Relaxed structures from a DFT study of randomly placed Ag atoms on Ir sites in Ir (Fm-3m); 12.0 per 100 lattice sites

They can include metastable forms, forms that only their symmetry keeps from distorting, and reference structures, such as a clean host or a free molecule. Many lattices were held, and may come from another functional. Learned potentials proposed many of the starting structures, and made any amorphous part.

A periodic cell (25 Ag and 183 Ir atoms), relaxed in PBEsol with the lattice free:
208
Lattice="3.8619 -9.6425 9.6434 3.8599 -7.7051 -11.5624 13.5043 5.7789 -0.0018" pbc="T T T"
Ir 5.752 -7.702 -9.642
Ag 7.677 -5.785 -9.643
Ir 11.567 -5.819 -9.619
Ir 9.544 -3.86 -9.638
Ir 13.596 -3.883 -9.613
Ir 17.377 -3.859 -9.63
Ir 15.423 -1.93 -9.58
Ag 5.806 -9.628 -7.682
Ir 9.642 -9.629 -7.697
Ir 3.809 -7.692 -7.731
Ir 7.777 -7.687 -7.705
Ir 11.585 -7.694 -7.711
Ir 5.755 -5.819 -7.658
Ir 9.663 -5.794 -7.689
Ir 13.531 -5.806 -7.703
Ir 17.315 -5.815 -7.732
Ir 15.443 -3.856 -7.704
Ag 11.574 -3.846 -7.726
Ir 13.555 -1.919 -7.686
Ir 15.425 -0.026 -7.745
Ir 7.758 -3.825 -7.644
Ir 9.645 -11.573 -5.77
Ag 5.799 -11.539 -5.808
Ir 11.588 -9.627 -5.791
Ag 5.783 -7.741 -5.75
Ir 9.643 -7.722 -5.762
Ir 13.506 -7.702 -5.774
Ir 17.355 -7.729 -5.769
Ir 3.82 -5.754 -5.808
Ir 7.78 -5.772 -5.826
Ir 15.446 -5.795 -5.763
Ir 13.534 -3.867 -5.767
Ir 5.766 -3.827 -5.824
Ir 9.651 -3.836 -5.756
Ir 7.682 -1.93 -5.759
Ir 11.615 -1.918 -5.777
Ir 15.455 -1.907 -5.763
Ir 13.48 -0.03 -5.785
Ir 7.828 -9.653 -5.746
Ir 11.586 -5.823 -5.749
Ir 17.261 -3.858 -5.749
Ir 7.741 -11.569 -3.857
Ir 11.583 -11.556 -3.859
Ir 9.687 -9.642 -3.871
Ir 13.497 -9.629 -3.858
Ir 17.357 -9.618 -3.865
Ir 15.431 -7.732 -3.882
Ir 19.302 -7.706 -3.858
Ag 5.777 -5.782 -3.866
Ir 9.638 -5.8 -3.871
Ir 13.478 -5.787 -3.882
Ir 17.367 -5.781 -3.862
Ir 7.752 -3.867 -3.948
Ir 11.598 -3.857 -3.89
Ir 3.814 -3.826 -3.851
Ir 15.416 -3.84 -3.865
Ir 5.752 -1.909 -3.924
Ir 9.674 -1.942 -3.926
Ir 13.507 -1.927 -3.866
Ir 7.679 0.026 -3.877
Ir 11.642 -0.005 -3.859
Ir 9.66 -13.49 -3.823
Ir 15.407 -11.503 -3.801
Ir 5.785 -9.646 -3.814
Ir 3.794 -7.749 -3.807
Ir 7.772 -7.727 -3.842
Ir 11.586 -7.708 -3.848
Ir 15.447 -0.015 -3.835
Ir 13.507 1.951 -3.828
Ir 9.608 -15.443 -1.984
Ir 11.609 -13.468 -1.986
Ir 9.673 -11.553 -1.952
Ir 17.385 -11.53 -1.974
Ir 15.458 -9.588 -1.964
Ir 11.673 -1.936 -1.964
Ir 11.606 1.91 -1.955
Ir 7.721 -13.457 -1.939
Ag 15.453 -13.493 -1.903
Ir 5.749 -11.601 -1.941
Ir 13.447 -11.524 -1.949
Ag 7.734 -9.642 -1.9
Ir 11.549 -9.622 -1.926
Ag 19.316 -9.64 -1.9
Ir 5.791 -7.714 -1.925
Ir 9.681 -7.666 -1.923
Ir 13.489 -7.747 -1.92
Ir 17.363 -7.71 -1.924
Ir 3.816 -5.802 -1.903
Ir 7.751 -5.842 -1.899
Ir 11.621 -5.815 -1.924
Ag 15.415 -5.785 -1.917
Ir 1.96 -3.878 -1.937
Ag 5.809 -3.862 -1.937
Ag 9.647 -3.855 -1.917
Ir 17.386 -3.859 -1.939
Ir 13.467 -3.847 -1.922
Ir 3.85 -1.906 -1.916
Ag 7.698 -1.943 -1.916
Ir 15.399 -1.943 -1.935
Ag 9.659 -0.052 -1.941
Ir 5.762 -0.011 -1.923
Ir 13.503 -0.002 -1.921
Ir 13.526 3.835 -1.928
Ir 7.746 -15.441 0.031
Ag 9.686 -13.485 0.003
Ir 7.697 -11.578 0.017
Ag 15.445 -11.577 -0.016
Ir 11.623 -11.525 0.001
Ir 5.777 -9.658 0.034
Ir 9.67 -9.654 0.037
Ir 13.484 -9.621 0.018
Ir 17.368 -9.619 0.032
Ir 15.423 -7.764 0.03
Ag 3.851 -7.723 0.029
Ir 7.713 -7.692 0.038
Ir 11.577 -7.705 -0.002
Ir 19.303 -7.67 0.036
Ir 5.806 -5.81 0.004
Ir 9.655 -5.804 0.044
Ir 13.479 -5.791 0.034
Ir 17.379 -5.777 0.026
Ir 3.834 -3.872 0.03
Ir 11.635 -3.88 0.04
Ir 15.408 -3.856 0.028
Ir 1.927 -1.93 0.021
Ag 9.65 -1.931 0.003
Ir 13.491 -1.939 0.001
Ir 0.052 -0.004 -0.024
Ir 3.865 -0.029 -0.023
Ir 11.63 0.02 0.04
Ir 15.403 0.015 0.003
Ir 5.782 1.933 -0.017
Ir 9.662 1.869 0.01
Ir 13.54 1.894 0.007
Ag 11.596 3.853 -0.001
Ir 7.682 -3.92 0.102
Ir 5.768 -1.903 0.065
Ir 7.65 0.064 0.062
Ir 7.725 -13.493 1.923
Ir 5.802 -11.53 1.911
Ir 9.645 -11.543 1.942
Ir 13.463 -11.544 1.94
Ir 7.733 -9.638 1.928
Ir 11.554 -9.633 1.898
Ir 15.471 -9.633 1.935
Ir 9.65 -7.721 1.944
Ir 13.515 -7.69 1.908
Ir 17.341 -7.714 1.892
Ir 7.707 -5.8 1.944
Ir 11.568 -5.797 1.947
Ir 15.441 -5.787 1.907
Ir 1.936 -3.88 1.918
Ir 5.785 -3.854 1.918
Ir 9.636 -3.871 1.944
Ir 3.87 -1.926 1.915
Ir 7.691 -1.927 1.942
Ir 5.792 -0.027 1.943
Ir 9.646 0.023 1.949
Ir 13.517 -0.002 1.926
Ir 11.579 1.892 1.946
Ir 5.814 -7.718 1.964
Ir 3.862 -5.767 1.951
Ir 13.497 -3.865 1.955
Ir 17.359 -3.891 1.968
Ir 11.599 -1.929 1.957
Ir 15.403 -1.933 1.958
Ir 5.813 -9.657 3.828
Ir 9.65 -9.657 3.835
Ir 3.858 -7.674 3.83
Ir 7.685 -7.709 3.841
Ir 11.579 -7.73 3.817
Ag 19.259 -7.705 3.839
Ir 9.624 -5.754 3.795
Ir 13.543 -5.825 3.804
Ir 17.332 -5.78 3.845
Ir 3.931 -3.887 3.828
Ir 7.722 -3.867 3.849
Ir 15.436 -3.861 3.789
Ir 11.538 -3.828 3.807
Ir 13.505 -1.904 3.838
Ir 15.433 -0.024 3.824
Ir 7.72 -11.55 3.854
Ag 13.521 -9.62 3.858
Ir 15.485 -7.683 3.866
Ir 5.805 -5.793 3.865
Ir 9.642 -1.929 3.853
Ir 11.565 -0.01 3.861
Ir 5.811 -11.56 5.82
Ir 7.678 -9.663 5.792
Ir 5.827 -7.684 5.784
Ag 9.625 -7.688 5.776
Ir 13.504 -7.674 5.796
Ir 15.429 -5.853 5.799
Ir 3.89 -5.815 5.779
Ag 11.566 -5.771 5.796
Ir 7.7 -5.746 5.791
Ag 13.506 -3.869 5.767
Ir 9.624 -3.833 5.779
Ag 17.352 -3.848 5.771
Ir 11.548 -1.911 5.771
Ir 15.436 -1.849 5.787
Ir 5.809 -9.651 7.731
Ir 11.585 -7.778 7.734
Ir 3.881 -7.697 7.703
Ir 7.697 -7.72 7.747
Ir 13.552 -5.829 7.722
Ir 9.608 -5.75 7.744
Ir 15.431 -3.852 7.706

A periodic cell (25 Ag and 183 Ir atoms), relaxed in PBEsol with the lattice free:
208
Lattice="3.8497 -7.713 -11.5613 -11.5723 3.8492 -7.7104 7.7202 11.5738 -3.8498" pbc="T T T"
Ir -1.929 3.862 -21.203
Ir 0.038 5.714 -21.168
Ir -5.784 -1.862 -19.281
Ir -3.861 -0.013 -19.259
Ir -1.967 1.913 -19.304
Ir -3.857 3.859 -19.279
Ir -0.025 3.884 -19.273
Ir 1.905 5.785 -19.298
Ir 0.031 7.717 -19.254
Ag -7.701 -3.833 -19.23
Ir -1.936 5.757 -19.244
Ir 3.904 1.973 -17.374
Ir -1.998 3.889 -17.367
Ir 1.976 3.9 -17.395
Ir 0.021 5.783 -17.357
Ir -1.912 7.705 -17.363
Ir -5.791 -3.855 -17.273
Ir -7.681 -1.874 -17.303
Ir -3.874 -1.907 -17.325
Ir -5.793 0.009 -17.337
Ir -1.95 -0.024 -17.341
Ag 1.891 0.034 -17.318
Ir -3.834 1.912 -17.334
Ag -0.026 1.934 -17.349
Ir 5.815 3.857 -17.339
Ir -3.877 5.786 -17.342
Ag 3.87 5.801 -17.34
Ir 1.903 7.728 -17.32
Ir 0.004 9.643 -17.335
Ir -0.013 -3.856 -15.419
Ir -3.862 -3.832 -15.448
Ir -5.791 -1.921 -15.408
Ir -1.967 -1.932 -15.449
Ir 1.919 -1.917 -15.443
Ir -0.074 -0.055 -15.354
Ir -7.73 0.01 -15.415
Ir -3.872 -0.014 -15.415
Ir 3.905 -0.019 -15.402
Ir -5.75 1.895 -15.41
Ir -2.001 1.893 -15.395
Ag 1.909 1.934 -15.395
Ir 5.777 1.929 -15.411
Ag -0.023 3.834 -15.412
Ir 3.861 3.842 -15.394
Ir -3.866 3.851 -15.423
Ir 7.705 3.856 -15.439
Ir -5.752 5.811 -15.398
Ir -1.963 5.812 -15.421
Ir 1.92 5.771 -15.407
Ir 5.807 5.777 -15.373
Ir -3.851 7.719 -15.398
Ir -0.023 7.683 -15.44
Ir 3.855 7.743 -15.406
Ir -1.908 9.599 -15.423
Ir 1.917 9.659 -15.441
Ir -0.028 -5.763 -13.506
Ir -1.946 -3.853 -13.499
Ir 1.917 -3.901 -13.513
Ir -3.86 -1.952 -13.491
Ag 0.004 -1.964 -13.461
Ag 3.857 -1.944 -13.473
Ir -9.583 -0.011 -13.502
Ir -5.797 -0.009 -13.492
Ir -1.978 -0.005 -13.472
Ir 1.927 -0.009 -13.504
Ir 5.822 0.019 -13.476
Ir -7.711 1.899 -13.47
Ir -3.867 1.921 -13.481
Ir 3.923 1.899 -13.499
Ir 7.691 1.925 -13.482
Ir 5.794 3.819 -13.515
Ag 9.672 3.848 -13.501
Ir -5.757 3.854 -13.458
Ir -1.977 3.851 -13.466
Ir 1.959 3.905 -13.464
Ir -3.867 5.792 -13.503
Ir -0.032 5.79 -13.459
Ir 3.869 5.759 -13.51
Ir 7.741 5.768 -13.532
Ir -5.777 7.738 -13.476
Ir -1.913 7.718 -13.491
Ag 1.927 7.728 -13.463
Ir 5.741 7.749 -13.536
Ir -3.823 9.581 -13.461
Ir -0.033 9.672 -13.491
Ir -1.918 11.574 -13.467
Ir -0.085 1.872 -13.446
Ir 1.891 -5.722 -11.603
Ir -7.74 -0.012 -11.561
Ir -3.882 -0.031 -11.595
Ir -0.046 -0.044 -11.57
Ir -5.812 1.906 -11.592
Ir -1.937 1.937 -11.598
Ag 1.911 1.912 -11.573
Ir 5.784 1.945 -11.554
Ir -9.621 1.955 -11.568
Ir -7.684 3.83 -11.566
Ir 3.878 3.838 -11.571
Ir -3.879 3.886 -11.579
Ir -0.032 3.881 -11.635
Ir 1.969 5.712 -11.6
Ir -5.803 5.779 -11.575
Ir -1.95 5.78 -11.597
Ag 5.815 5.78 -11.572
Ir -3.853 7.701 -11.551
Ir -0.076 7.744 -11.593
Ag 7.703 7.71 -11.553
Ir -1.945 9.643 -11.561
Ir 1.92 9.712 -11.558
Ir -3.836 11.571 -11.553
Ir 0.001 11.573 -11.563
Ir -1.923 13.44 -11.551
Ir -0.016 -3.887 -11.509
Ir 3.856 -3.891 -11.529
Ir -1.975 -1.944 -11.543
Ir 1.939 -1.918 -11.5
Ir 5.828 -1.927 -11.53
Ir 3.887 0.001 -11.535
Ir 7.738 3.851 -11.534
Ir 9.647 5.782 -11.536
Ir 3.898 7.737 -11.549
Ir -5.774 9.631 -11.531
Ir 1.948 -3.857 -9.656
Ir 3.856 -1.953 -9.671
Ir -0.009 -1.889 -9.676
Ir 5.83 -0.001 -9.664
Ir -7.704 1.901 -9.658
Ir -9.63 3.856 -9.675
Ir -5.793 3.873 -9.653
Ir -2.031 3.863 -9.658
Ir 2.031 3.88 -9.655
Ag 1.889 7.701 -9.671
Ir -3.839 -1.894 -9.633
Ir -1.933 -0.053 -9.637
Ir -5.834 -0.046 -9.642
Ir 1.941 -0.037 -9.618
Ag -3.875 1.897 -9.631
Ag -0.004 1.946 -9.636
Ir 3.873 1.93 -9.634
Ir 5.792 3.828 -9.613
Ir 7.746 5.736 -9.592
Ir -7.699 5.804 -9.636
Ir -3.848 5.775 -9.641
Ag 0.004 5.771 -9.635
Ir 3.845 5.771 -9.628
Ir -5.779 7.712 -9.648
Ir 5.708 7.701 -9.621
Ir -1.939 7.752 -9.619
Ir -3.849 9.653 -9.609
Ir -0.029 9.654 -9.647
Ir 3.851 9.679 -9.634
Ir 1.898 11.531 -9.631
Ir -1.924 11.568 -9.639
Ir 0.02 13.485 -9.6
Ir 5.762 5.728 -7.752
Ir -3.88 7.689 -7.783
Ir -1.954 -1.912 -7.683
Ir 1.94 -1.927 -7.694
Ir -3.859 -0.055 -7.714
Ir 0.018 -0.013 -7.674
Ag 3.906 -0.011 -7.704
Ir -5.829 1.909 -7.71
Ir -1.938 1.912 -7.68
Ir 1.981 1.924 -7.679
Ir 3.859 3.828 -7.708
Ag -7.742 3.86 -7.703
Ir -3.868 3.906 -7.715
Ag 0.005 3.863 -7.741
Ir -5.761 5.814 -7.721
Ir -1.97 5.802 -7.696
Ir -0.015 7.735 -7.66
Ir 3.82 7.695 -7.743
Ag 7.722 7.727 -7.725
Ag 5.787 9.632 -7.676
Ir -1.902 9.676 -7.737
Ir 1.953 9.664 -7.688
Ir 0.013 11.545 -7.73
Ir 3.849 11.579 -7.682
Ir 1.998 5.778 -7.635
Ir 0.033 -1.874 -5.817
Ir -1.911 -0.018 -5.79
Ir 1.926 -0.014 -5.783
Ag -3.859 1.919 -5.795
Ir -0.049 1.907 -5.799
Ir 3.881 1.964 -5.773
Ir -5.797 3.866 -5.769
Ir -1.925 3.901 -5.772
Ir 1.948 3.878 -5.771
Ir -3.905 5.752 -5.774
Ir 0.022 5.783 -5.768
Ir 3.859 5.753 -5.755
Ir 1.941 7.707 -5.801
Ag 5.796 7.697 -5.808
Ir 5.782 11.579 -5.759
Ir 3.795 9.672 -5.738
Ir 7.788 9.703 -5.72
Ir -5.777 1.919 -3.867
Ag 1.927 1.943 -3.871
Ir -0.028 3.859 -3.889
Ir 1.977 5.783 -3.866
Ir 5.778 9.601 -3.877
Ir 0.007 -0.028 -3.836
Ir -1.893 1.911 -3.833
Ir 3.897 3.892 -3.841
Ir 3.847 7.722 -3.832
Ir -0.018 1.961 -1.923
Ir 1.962 3.859 -1.908
Ir 3.86 5.783 -1.928

A periodic cell (25 Ag and 183 Ir atoms), relaxed in PBEsol with the lattice free:
208
Lattice="-0.0084 11.5622 -7.7078 0.0001 -7.7073 -11.5602 -15.4325 0.0079 -0.0051" pbc="T T T"
Ag -0.023 1.922 -17.358
Ir -9.632 3.813 -17.352
Ir -7.722 1.946 -17.291
Ir -3.827 1.925 -17.31
Ir -11.63 1.951 -17.333
Ir -13.489 3.822 -17.275
Ir -5.776 3.883 -17.317
Ir -1.994 3.858 -17.283
Ir -5.765 1.943 -15.458
Ir -7.727 3.881 -15.472
Ir -5.782 -1.923 -15.413
Ir -1.952 -1.917 -15.404
Ir -15.432 -0.011 -15.385
Ir -11.609 0.021 -15.418
Ir -7.708 -0.015 -15.419
Ir -3.869 0 -15.417
Ir -13.481 1.943 -15.377
Ir -1.968 1.946 -15.384
Ir -9.67 1.956 -15.412
Ir -11.584 3.829 -15.398
Ir -3.867 3.859 -15.407
Ir -0.012 3.877 -15.394
Ir -13.546 5.786 -15.405
Ir -9.7 5.755 -15.428
Ir -5.731 5.756 -15.444
Ir -1.937 5.781 -15.416
Ir -11.616 5.783 -13.55
Ir -9.621 -3.86 -13.529
Ir -13.556 -3.825 -13.542
Ir -5.763 -3.832 -13.52
Ir -1.957 -3.825 -13.533
Ir -15.408 -1.903 -13.509
Ag -11.599 -1.903 -13.468
Ir -7.737 -1.872 -13.519
Ir -3.88 -1.914 -13.516
Ir -9.64 0.019 -13.5
Ir -5.767 -0.009 -13.496
Ir -1.946 0.047 -13.525
Ir -13.538 0.057 -13.488
Ir -11.562 1.908 -13.492
Ir -3.876 1.931 -13.488
Ir -0.024 1.928 -13.5
Ag -7.7 1.963 -13.479
Ir -9.717 3.826 -13.504
Ir -13.522 3.863 -13.494
Ir -5.724 3.869 -13.473
Ir -1.925 3.862 -13.481
Ag -7.722 5.787 -13.493
Ir -3.855 5.779 -13.486
Ir -0.012 5.788 -13.474
Ir -5.693 7.691 -13.459
Ag -0.013 -7.702 -11.56
Ag -13.523 -5.789 -11.578
Ir -9.61 -5.826 -11.615
Ir -5.751 -5.81 -11.556
Ir -15.391 -3.814 -11.576
Ag -11.581 -3.838 -11.575
Ir -3.933 -3.849 -11.563
Ir -5.744 -1.898 -11.561
Ag -1.935 -1.919 -11.562
Ir -7.705 -0.059 -11.566
Ir -3.882 0.028 -11.572
Ir -15.413 0.056 -11.573
Ir -13.511 1.936 -11.564
Ir -5.728 1.939 -11.553
Ir -1.928 1.909 -11.562
Ir -9.715 1.963 -11.566
Ir -11.615 3.842 -11.578
Ir -3.853 3.864 -11.562
Ir -13.507 5.787 -11.552
Ag -9.638 5.793 -11.586
Ir -1.937 5.789 -11.576
Ir -15.433 7.73 -11.568
Ir -11.644 7.692 -11.568
Ag -1.907 -5.745 -11.541
Ag -7.708 -3.828 -11.529
Ir -13.6 -1.898 -11.527
Ir -9.614 -1.856 -11.546
Ir -11.589 0.029 -11.533
Ir -7.693 3.839 -11.501
Ir -0.005 3.868 -11.542
Ir -5.772 5.781 -11.533
Ir -7.656 7.711 -11.51
Ir -3.848 7.698 -11.549
Ag -11.591 -5.771 -9.675
Ir -5.738 -0.048 -9.665
Ir -3.827 1.932 -9.663
Ir -0.007 1.907 -9.65
Ir -13.491 3.833 -9.702
Ir -5.746 3.911 -9.652
Ir -1.952 3.854 -9.673
Ir -11.581 5.775 -9.65
Ir -0.039 5.811 -9.705
Ir -13.505 7.727 -9.657
Ir -3.847 9.629 -9.655
Ir -7.751 -5.844 -9.629
Ir -3.884 -5.77 -9.621
Ir -13.583 -3.778 -9.579
Ir -9.645 -3.831 -9.6
Ir -5.729 -3.849 -9.621
Ir -1.927 -3.845 -9.562
Ir -11.591 -1.902 -9.645
Ir -3.866 -1.934 -9.619
Ir -0.003 -1.908 -9.597
Ir -7.719 -1.826 -9.62
Ir -13.525 0.016 -9.641
Ir -9.686 -0.016 -9.65
Ir -1.929 0.029 -9.601
Ir -11.575 1.949 -9.643
Ag -7.712 1.907 -9.617
Ir -9.673 3.849 -9.627
Ir -7.676 5.756 -9.616
Ir -3.847 5.773 -9.63
Ir -9.639 7.686 -9.577
Ir -5.775 7.678 -9.642
Ir -1.943 7.701 -9.638
Ir -11.583 9.595 -9.634
Ir -7.687 9.598 -9.607
Ir -0.019 9.576 -9.618
Ir -15.421 -5.755 -9.523
Ir -9.678 5.758 -7.753
Ir -9.626 9.631 -7.756
Ir -11.579 -3.822 -7.727
Ag -7.694 -3.845 -7.705
Ir -3.87 -3.845 -7.701
Ir -0.018 -3.841 -7.686
Ir -13.522 -1.91 -7.711
Ir -9.726 -1.892 -7.744
Ir -5.72 -1.87 -7.742
Ir -1.919 -1.918 -7.713
Ir -11.606 0.031 -7.737
Ir -7.756 -0.045 -7.668
Ir -3.827 -0.018 -7.709
Ir -0.012 0.033 -7.677
Ir -13.495 1.929 -7.713
Ir -9.668 1.946 -7.664
Ag -5.765 1.937 -7.737
Ir -1.973 1.905 -7.715
Ir -11.573 3.844 -7.713
Ir -7.742 3.918 -7.678
Ir -3.808 3.887 -7.706
Ag -0.009 3.887 -7.718
Ag -13.534 5.775 -7.705
Ir -5.778 5.774 -7.695
Ir -1.946 5.811 -7.702
Ir -11.58 7.71 -7.732
Ir -7.711 7.678 -7.728
Ir -3.839 7.676 -7.705
Ir -0.052 7.705 -7.737
Ir -13.436 9.604 -7.749
Ag -5.776 9.638 -7.684
Ir -2.026 9.624 -7.748
Ir -11.566 11.486 -7.741
Ir -9.727 0.029 -5.881
Ir -9.747 -3.857 -5.82
Ir -13.498 -3.848 -5.792
Ir -1.936 -3.848 -5.783
Ag -7.704 -1.966 -5.777
Ir -0.012 -1.954 -5.791
Ir -11.607 -1.923 -5.829
Ir -3.874 -1.928 -5.778
Ir -13.489 -0.027 -5.846
Ir -5.731 0.015 -5.778
Ir -1.959 -0.003 -5.792
Ir -11.591 1.933 -5.841
Ir -7.692 1.934 -5.843
Ir -0.033 1.959 -5.821
Ir -9.659 3.911 -5.812
Ir -5.79 3.869 -5.75
Ir -1.968 3.857 -5.761
Ir -7.679 5.765 -5.776
Ir -3.871 5.791 -5.789
Ir -13.487 7.718 -5.758
Ag -9.653 7.71 -5.788
Ir -1.969 7.687 -5.77
Ir -3.826 1.943 -5.747
Ir -13.477 3.836 -5.728
Ir -11.586 5.769 -5.745
Ir -0.045 5.848 -5.72
Ir -5.81 7.687 -5.749
Ag -9.63 -1.951 -3.874
Ir -1.953 -1.954 -3.853
Ir -13.468 -1.944 -3.86
Ir -11.596 -0.062 -3.867
Ag -15.425 0.003 -3.856
Ag -7.725 -0.011 -3.877
Ir -3.864 -0.008 -3.854
Ag -9.633 1.897 -3.885
Ir -5.775 1.959 -3.872
Ir -3.867 3.867 -3.858
Ir -0.044 3.874 -3.877
Ir -13.54 5.775 -3.907
Ir -9.63 5.752 -3.853
Ir -5.724 -1.966 -3.798
Ag -13.497 1.894 -3.845
Ir -1.951 1.971 -3.834
Ir -11.57 3.886 -3.835
Ir -7.688 3.876 -3.836
Ir -1.968 -0.008 -1.966
Ir -0.054 1.997 -1.976
Ir -13.451 -0.065 -1.928
Ir -9.657 -0.028 -1.857
Ir -5.771 0.034 -1.944
Ir -11.524 1.908 -1.936
Ir -7.678 1.941 -1.896
Ir -3.882 1.944 -1.948
Ir -7.727 0.031 -0.029
Ir -3.821 0.008 -0.013
